Calculated properties

PBE+U gives MnZrO3 (space group R-3) a largest spin moment on one atom of 4.580 μB.
LDA predicts that a sheet of VSeTe (on the lattice of MoSeTe) has a largest spin moment on one atom of 0.574 μB.